rock-salt holmium monophosphide
functional: DFT-r2SCAN
interband contribution to ε$_2$ at 3 eV: 8.7
interband contribution to ε$_2$ at 5 eV: 8.8

tetragonal ordered Zr$_{1.5}$Ti$_{0.5}$Cu (space group P4/mmm)
functional: DFT-r2SCAN
interband contribution to ε$_2$ at 0.5 eV: 80
interband contribution to ε$_2$ at 0.75 eV: 51
interband contribution to ε$_2$ at 1 eV: 46
interband contribution to ε$_2$ at 1.25 eV: 34
interband contribution to ε$_2$ at 1.5 eV: 31
interband contribution to ε$_2$ at 2 eV: 18

tetragonal La$_4$NiAg$_3$ (space group P4/mmm)
functional: DFT-r2SCAN
interband contribution to ε$_2$ at 0.5 eV: 62
interband contribution to ε$_2$ at 0.75 eV: 25
interband contribution to ε$_2$ at 1 eV: 18
interband contribution to ε$_2$ at 1.25 eV: 16
interband contribution to ε$_2$ at 1.5 eV: 14
interband contribution to ε$_2$ at 2 eV: 14

orthorhombic Rh$_6$ZnGa$_5$ (space group Cmmm)
functional: DFT-r2SCAN
interband contribution to ε$_2$ at 0.5 eV: 11
interband contribution to ε$_2$ at 0.75 eV: 13
interband contribution to ε$_2$ at 1 eV: 19
interband contribution to ε$_2$ at 1.25 eV: 21
interband contribution to ε$_2$ at 1.5 eV: 19
interband contribution to ε$_2$ at 2 eV: 15